DFT results

PBE run on AuPt3 (space group Pm-3m, #221) (remark: doubtful: it includes the strain energy of another functional's geometry) finished: energy of mixing from Pt and Au in the Fm-3m structure = 54.81 meV/atom